Calculated properties

1. bare Ta(110), ordered monolayer of the alkyne C14H26 (R-C≡CH → RCC* + ½ H2, R = dodecyl), 3.72 molecules per nm², 2 per cell: BEEF-vdW on rev-vdW-DF2 geometries (remark: this kind of calculation missed its lab check; such changes were mostly too negative) work function shift relative to the uncoated surface -0.93 eV
2. the reaction Ru(PhEt)(chd)* + O* → Ru(cyclo[C(CHCH3)CHCHCHCHCH])(chd)* + OH* on Ru(10-11), PhEt: ethylbenzene, chd: 1,3-cyclohexadiene: harmonic transition-state theory on rev-vdW-DF2 (remark: this method missed its lab check on barriers; an adsorbed state has a lower form, perhaps behind a barrier) log10 of the forward rate constant in s⁻¹ at 200 °C, per site at unit coverages -2.8, log10 of the forward rate constant in s⁻¹ at 300 °C, per site at unit coverages 0.0, log10 of the forward rate constant in s⁻¹ at 400 °C, per site at unit coverages 2.0
3. N on O's site in amorphous In-Ga-Zn oxide (In:Ga:Zn = 3:1:1), at an O site originally bonded to Zn at 1.92 Å, In at 2.06 Å, In at 2.08 Å, Fermi level at the conduction band minimum, against ½N2 and ½O2: HSE (remark: a learned potential made the glass; not checked against measurements, and a related check on crystals missed; one site in one model; includes a lasting rearrangement of the glass) defect formation energy E^f[X^q] for q = +1 4.86 eV
4. monoclinic (P21/c) HfO2 with Lu on 6.25% of the cation sites and compensating vacancies on 1.56% of the O sites, clamped to the polar phase's (111) plane at +2% biaxial strain, in its own lowest orientation, one quasi-random Hf30Lu2O63 cell: DFT-LDA (remark: not checked against measurements) relative energy with respect to the ferroelectric Pca2_1 film -11.9 meV per formula unit
5. FeF3(01-12) at its fivefold site, reaction Fe(hfac)2* + F* → Fe vacancy + FeF(hfac)2(g) at a top Fe atom (originally bonded to 5 F), 1.33 nm² cell: rev-vdW-DF2//r2SCAN+rVV10 (remark: not checked against measurements; a state may be metastable; crowded by its periodic images) etch product desorption energy 2.19 eV
6. Co(2,4-pentanedionate)3 surface species on (0001)-oriented cobalt, acac: acetylacetonate: optB88-vdW//rev-vdW-DF2 (remark: the same calculation in rev-vdW-DF2 missed its lab check on binding energies) harmonic ΔG_ads at 200 °C, 10 Pa -0.97 eV, harmonic ΔG_ads at 300 °C, 10 Pa -0.61 eV, harmonic ΔG_ads at 400 °C, 10 Pa -0.26 eV
7. GaMe3 adsorbed on Pt(111), with a quarter layer of O in fcc hollows (2×2), coverage 0.94 per nm², reacted: split into GaCH3 (on O and Pt), CH3 (on O) and CH3 (on Pt), 2 Ga-C bonds opened: vdW-DF2 (remark: not checked against measurements; other products may be lower) energy of reactive adsorption from the gas phase, negative for exothermic adsorption -2.81 eV
8. Si on Hf's site near the interface of monoclinic HfO2(001) on amorphous SiO2, 3.9 Å into the monoclinic HfO2 from interface 1, at a site bonded to 7 O: r²SCAN (remark: one site in one model; a metastable level in HSE06; the same calculation in HSE06 missed its lab check) (0/-1) charge transition level above the VBM of monoclinic HfO₂ 4.16 eV, (-1/-2) charge transition level above the VBM of monoclinic HfO₂ 4.14 eV
9. atomic Cl adsorbed on Si-terminated Mo3Si(110) precovered with 3.7 N(CH3)2 per nm², 1.35 nm² cell: RPBE//rev-vdW-DF2 (remark: the same calculation in rev-vdW-DF2 missed its lab check on clean surfaces; the layer rearranges into a higher form than its reference, and a lower one may exist; the search may have missed a lower arrangement of the layer) adsorption energy E_ads (negative = bound) -2.46 eV, change in adsorbate binding energy from the clean surface (positive = weakened, negative = strengthened) 0.42 eV
10. rhombohedral IGZO [R3m], Sr on the In site (SrIn), modeled as ordered, q = -1 defects at 1E20/cm³, 300 K, single-mode relaxation-time approximation, no phonon scattering by electrons or holes: HSE06 (partly with r2SCAN force constants) + T-matrix and Boltzmann transport (remark: the same calculation in r2SCAN missed its lab check on dopants that give free carriers; the defect's scattering is probably a little low; the real, disordered material conducts heat much less well) frequency up to which the spectral thermal conductivity integrates to 50% of κ_lat 1.8 THz, phonon mean-free-path threshold below which 50% of heat conduction occurs 150 nm
11. Mn on 1L 1T-SnS₂ (one adsorbed atom): transition-state theory on rev-vdW-DF2 (remark: the same calculation in r2SCAN+rVV10 missed its lab check on barriers; a closer site of lower spin may have been missed; the prefactor is assumed, and may be tenfold off) single-path hopping rate in the most favorable direction at 25 °C 5.5e-06 s⁻¹, single-path hopping rate in the most favorable direction at 100 °C 0.029 s⁻¹, single-path hopping rate in the most favorable direction at 250 °C 560 s⁻¹, single-path hopping rate in the most favorable direction at 400 °C 140000 s⁻¹
12. one Pb atom on free-standing monolayer 1T-SnS2 with two S vacancies, one in each face and as close as they can be, where it lands, in a periodic sheet of 46 atoms: HSE06+rVV10 on r2SCAN+rVV10 geometries E_HOMO vs. vacuum level on the side with the atom -5.88 eV, lowest unoccupied molecular orbital (LUMO) energy with respect to the vacuum on the atom's side of the sheet -4.49 eV
13. otherwise bare InSb(110), reaction PH3(g) + CH3* → PH2* + CH4(g) (exchange with a surface group; the molecule's H atom bonds to the surface group's C atom, and the rest of the molecule stays on the surface) at a surface In atom, H on an adjacent Sb, 1.80 nm² surface cell: rev-vdW-DF2//r2SCAN+rVV10 (remark: not checked against measurements) activation energy from the adsorbed state 1.07 eV, ETS − E(separated reactants) 0.51 eV, activation energy of the reverse reaction starting from the adsorbed products 1.39 eV
14. sphalerite-structure GaN:(Be,Hf) with 8.33 at.% Be and 8.33 at.% Hf relative to all cations, fully relaxed Ga₄₀Be₄Hf₄N₄₈ supercell, one special quasi-random structure: r²SCAN (remark: not checked against measurements) energy referenced to the wurtzite polymorph 7.4 meV per formula unit
15. In-Ga-O in the amorphous phase (In:Ga at. ratio 2:1), Ga atom (bonded to 4 O; 2.83 Å from the defect) at interstitial H (charge +1; as a hydroxyl; nearest metals Ga at 2.4 Å, In at 2.6 Å, Ga at 2.8 Å, Ga at 2.9 Å and In at 3.0 Å): LAK on r2SCAN geometries (remark: such values missed their lab check; a learned potential made the glass) ⁷¹Ga quadrupolar coupling constant C_Q -15.8 MHz
16. HfO₂(001) (monoclinic, hydroxylated, 7.6 bridging OH/nm²), band of the Mo-O stretch of O bonded to Hf and Mo (one mode per cell) at the reacting site after the step O-H* + MoO2Cl2 → O-MoO2Cl* + HCl, 1.1 nm² surface cell: GGA-PBEsol (remark: such values missed their lab check in r2SCAN+rVV10; the product may have lower forms) harmonic frequency 863 1/cm
17. amorphous SiC:H dielectric whose H atomic fraction is 42% (represented by Si₄₀C₄₄H₆₀), reaction Si-CH3 + CH3OH → Si-OCH3 + CH4 of one molecule with one Si-CH3 bond, attack at Si in 4-fold C coordination, breaking a typical 1.88 Å bond to C, which has 3 H and 1 Si nearest neighbors and bond angles of 106°, 108° and 120° with that bond: transition-state theory on r2SCAN+rVV10 (remark: not checked against measurements; the glass is a bond-switching model; may be several orders of magnitude too high; no tunnelling or back reaction) log₁₀ of the elementary-step rate constant in s⁻¹ once the molecule has reached the bond, at 25 °C -17.4, reaction rate per bond at 25 °C in equilibrium with a gas reservoir at 1 bar (log10 of the value in s⁻¹) -34.5
18. sphalerite-structure AlN:(Li,Hf) with 8.33 at.% Li and 16.7 at.% Hf relative to all cations, fully relaxed Al₃₆Hf₈Li₄N₄₈ supercell, one special quasi-random structure: GGA-PBEsol (remark: not checked against measurements) energy referenced to the wurtzite polymorph 117.7 meV per formula unit
19. monoclinic zirconium(IV) oxide, Au on the Zr site (AuZr), charge -2, spin 1/2, about C1 symmetry, nucleus: Zr with 7 O at 2.00 to 2.28 Å, 3.67 Å from the atom with the most spin: HSE (remark: hardly checked against measurements for such a metal; the isotropic part is numerically unsure by about 3 MHz; the isotropic part lacks core polarization) ⁹¹Zr isotropic hyperfine coupling constant -6.46 MHz
20. Ga atom dissolved interstitially in amorphous La₂Si₂O₇, EF at midgap: r²SCAN (remark: not checked against measurements; a learned potential made the glass) ground-state charge state 3 e
21. aqueous oxidation of a corner SiF-Si linkage in an H-terminated 10-atom Si cluster that represents the (111) surface, by the ClO⁻ ion, with 3 extra explicit solvent waters and 1 molar etchant, an alternative (concerted oxidation) to the lowest-lying pathway found: ωB97M-V/SMD//B3LYP-D4 (remark: this method missed its lab check; rough, as a constrained structure stands in for a saddle; only the oxidant's O transfer was searched, and its Cl transfer may be much faster) overall free-energy barrier ΔG‡ (25 °C, largest climb from the reactants or any earlier minimum) 44.5 kJ mol⁻¹
22. decomposition of chemisorbed or physisorbed Hf(NH₂)F₃ to surface-bound Hf(NH₂)F₂ and F on Hf/N-terminated HfN(100): r2SCAN+rVV10//rev-vdW-DF2 (remark: the same calculation in rev-vdW-DF2 missed its lab check) transition-state energy relative to the adsorbed reactant 1.29 eV
23. amorphous SiO2 of ordinary density, built by bond switching, one HCl molecule: transition-state theory on PBE0-D3(BJ) on r2SCAN+rVV10 geometries (remark: not checked against measurements; the glass is a bond-switching model; uncertain by an order of magnitude or more; a real film may be far more permeable; in some cells the gas only turns or shifts at the saddle, or the top is approximate, as no saddle converged) median log10 gas permeability over 5 cells (mol·m⁻¹·s⁻¹·Pa⁻¹, dilute limit, 200 °C) -27.4, median log10 gas permeability over 5 cells (mol·m⁻¹·s⁻¹·Pa⁻¹, dilute limit, 400 °C) -23.8, median log10 gas permeability over 5 cells (mol·m⁻¹·s⁻¹·Pa⁻¹, dilute limit, 900 °C) -20.1
24. gaseous WO2(OiPr)2, name: diisopropoxodioxotungsten: binary-encounter-Bethe (BEB) theory on G0W0 levels//ωB97X-D3(BJ) (remark: not checked against measurements) electron-impact TICS at 100 eV 27.6 Å², electron-impact TICS at 200 eV 22.7 Å², electron-impact TICS at 500 eV 13.7 Å², electron-impact TICS at 1000 eV 8.37 Å²
25. monoclinic gallium sesquioxide, complex of Mg on the Ga site and Si on the Ga site (MgGa–SiGa), charge +1, spin 1/2, on the Ga site with 4 O at a mean 1.84 Å and the Ga site with 6 O at a mean 2.00 Å, about C1 symmetry, nucleus: O with 2 Ga at 1.92 to 2.09 Å and 1 Mg at 2.14 Å, with the most spin: DD-PBE0 on HSE06 geometries isotropic hyperfine parameter a for ¹⁷O -53.2 MHz, anisotropic ¹⁷O hyperfine coupling constant b (A∥ = a + 2b) -131 MHz, nuclear quadrupole coupling constant of ¹⁷O -14.5 MHz, atomic spin population (Voronoi partitioning) 0.892 electrons
26. BaTiO₃ in the perovskite structure with 1 Mg and 2 La substituting for Ti and Ba, respectively, per 8 f.u., zero-stress geometry with Cm symmetry, lowest-energy atomic arrangement found, axes chosen so that apc ≤ bpc ≤ cpc: GGA-PBEsol (remark: the same calculation in PBEsol on the r2SCAN+rVV10 structure missed its lab check) electronic contribution to the permittivity along a 6.03, relative permittivity at optical frequencies for E ∥ b 5.80, ε∞ along c 5.80
27. rock-salt lead monoselenide [Fm3̄m], Fe on the Pb site (FePb): r2SCAN+rVV10 shortest Fe–Se separation, defect charge +1 2.47 Å, displacement of Fe from the lattice site in charge state +1 0.53 Å, shortest Fe–Se separation, defect charge 0 2.56 Å, displacement of Fe from the lattice site in charge state 0 0.59 Å
28. zinc-blende AlAs [F-43m], Sn on Al's site next to a vacancy of Al, in the lowest form on its migration path: r²SCAN (remark: a rival form or path lies close; not checked against measurements) P_min (q = -2, EF at VBM), lowest principal value of the elastic dipole tensor Pij (P > 0 for expansion) -1.6 eV, middle principal elastic dipole moment at charge -2, Fermi level at VBM (sign convention: positive expands the crystal) -0.7 eV, largest elastic dipole eigenvalue at charge -2, Fermi energy at the valence-band maximum (positive if the lattice expands) -0.2 eV
29. Ga-Zn-O in the amorphous phase (Ga:Zn at. ratio 1:2), Zn atom (bonded to 4 O; 2.59 Å from the defect) at interstitial H (charge -1; as a hydroxyl; nearest metals Ga at 2.5 Å, Zn at 2.6 Å, Ga at 2.7 Å, Zn at 2.7 Å and Zn at 2.7 Å): r²SCAN (remark: not checked against measurements; a learned potential made the glass; metals trap two of the electrons, and in HSE06 such forms are almost never as stable as charge +1; without the cell's charged background, about 0.2 eV higher per unit of positive charge; with the core hole its sign may differ) initial-state contribution to the Zn 1s binding energy shift from the average over Zn atoms in the defect-free film -0.50 eV, defect-induced initial-state shift in the Zn 1s binding energy of the same atom -0.05 eV
30. 4H-carborundum [P6₃mc], complex of Cl on the C site and vanadium on the Si site, 4H polytype, charge +2, spin 1, on the quasi-cubic site of C and the quasi-cubic site of Si, about C3v symmetry, nucleus: C with 3 Si at 1.84 to 1.85 Å and 1 V at 1.98 Å, 1.98 Å from the atom with the most spin, mean of 3 alike: PBEsol on HSE06 geometries A_iso(¹³C) -8.59 MHz, b(¹³C) (where A∥ = a + 2b) 1.85 MHz, atomic spin population (Voronoi partitioning) 0.021 electrons
31. amorphous In-Ga-Zn-O (In:Ga:Zn = 2:3:1), O atom (neighbours Ga at 1.85 Å (which has 4 O), In at 2.10 Å (6 O), In at 2.12 Å (5 O)), defect-free quenched configuration #4, spectral broadening 1 eV, measured ZnO peak used as the energy calibration standard: r2SCAN with half a core hole (remark: such values missed their lab check; a learned potential made the glass) E_onset (O K-edge, σ = 0.25 Mb) 531.62 eV, center of mass of the O K-edge XAS spectrum between 528 and 548 eV 538.81 eV, energy position of peak 1 of 3 in the O K-edge X-ray absorption near-edge structure 533.1 eV, hν at the 2nd of 3 O K-edge absorption maxima 538.1 eV, oxygen K-edge NEXAFS peak position (3rd peak out of 3) 544.7 eV
32. 3C polytype of SiC (F-43m) with sulfur substituting for 3.12% of the silicon at a dopant density of 1.5×10²¹ cm⁻³, periodic dopant array, charge state q = 0, cell fixed to the undoped r2SCAN lattice, local symmetry 3m, no SOC: TASK on r2SCAN geometries (remark: not checked against measurements) doping-induced valence band edge shift (aligned at the host cores) -0.005 eV, remaining spectral weight at the top of the valence band 91 %, VBM weight on S 2.5 %